First-principles data

At the r2SCAN level, In3Ag2K(100) surface in Cmcm, No. 63 shows a specific surface energy of 0.42 J/m2.

According to r2SCAN+rVV10, Sn2PtRb in Cmcm, No. 63 has a calculated electronic band gap of 0.00 eV.